- ordered NaIn2I0.5Cl2.5 [#12]: r2SCAN average distance from I to its 6 nearest neighbors 3.285 Å, average distance from Cl to its 6 nearest neighbors 3.100 Å